DFT results

Within r2SCAN+U, NiCrO4 (nickel chromate) (No. 63) is found to have a mean Bader basin volume (Ni) of 8.6 Å³, a mean Bader basin volume (Cr) of 7.1 Å³ and a mean Bader basin volume (O) of 13.4 Å³. V(OH)F (P212121) was studied in r2SCAN+U, where its mean Bader basin volume (V) equals 10.3 Å³, its mean Bader basin volume (O) equals 13.7 Å³, its mean Bader basin volume (H) equals 1.7 Å³ and its mean Bader basin volume (F) equals 12.4 Å³. Li2US3 (No. 12) was studied in r2SCAN meta-GGA, where its mean Bader basin volume (Li) equals 4.0 Å³, its mean Bader basin volume (U) equals 19.1 Å³ and its mean Bader basin volume (S) equals 31.2 Å³. Within r2SCAN meta-GGA, K2PbO3 (potassium plumbate) (No. 62) is found to have a mean Bader basin volume (K) of 20.0 Å³, a mean Bader basin volume (Pb) of 17.3 Å³ and a mean Bader basin volume (O) of 17.7 Å³. Within r2SCAN meta-GGA, YSc2In (No. 123) is found to have a mean Bader basin volume (Y) of 20.5 Å³, a mean Bader basin volume (Sc) of 19.2 Å³ and a mean Bader basin volume (In) of 41.8 Å³. Within r2SCAN+rVV10, K4Np3VS8 (No. 166) is found to have a mean Bader basin volume (K) of 20.6 Å³, a mean Bader basin volume (Np) of 20.2 Å³, a mean Bader basin volume (V) of 12.7 Å³ and a mean Bader basin volume (S) of 31.0 Å³. Sn3SbTe2 (No. 107) was studied in r2SCAN+rVV10, where its mean Bader basin volume (Sn) equals 25.8 Å³, its mean Bader basin volume (Sb) equals 33.7 Å³ and its mean Bader basin volume (Te) equals 36.2 Å³. Within r2SCAN meta-GGA, Mg5Au3 (I4/mcm) is found to have a mean Bader basin volume (Mg) of 7.3 Å³ and a mean Bader basin volume (Au) of 39.3 Å³.